DFT results

Ag2Ga2S3Se [C2], temperature: 300 / Boltzmann equation in PET-MAD, on a structure that the potential relaxed and DFT didn't / direction-averaged lattice thermal conductivity at 300 K from the phonon BTE with a machine-learning interatomic potential 0.646 W/m-K / MLIP-BTE lattice thermal conductivity κ_L in the best-conducting direction at 300 K 0.69 W/m-K / κ_L along the lowest-κ direction at 300 K (MLIP, BTE) 0.58 W/m-K / max-to-min anisotropy ratio of the phonon thermal conductivity at 300 K from BTE calculations with a machine-learned force field 1.18 / isotropic average of κ_l at 300 K in the absence of isotopic disorder (MLFF-based Boltzmann transport calculation) 0.65 W/m-K / mean ratio of phonon linewidth to phonon frequency at 300 K from the Boltzmann equation with MLIP force constants 4.89 %